In2AlNSb2 in I-4m2, -2% biaxial strain in the (001) plane by PBEsol+D3 -> electronic DOS in a window of about ±0.2 eV centered on the Fermi energy 0.333 states/eV per atom
FeNiGeO4 in Pnma by r²SCAN -> magnetization M 0.00 μB/atom
Mg5CdO6 in C2/m, +1.5% biaxial strain in the (001) plane, other dimensions held by GGA-PBEsol -> conduction-band effective mass 0.30 mₑ
rhombohedral Ba3CrMn2O9 in R3m, rhombohedral by PBE+U -> maximum local spin moment 3.080 μ_B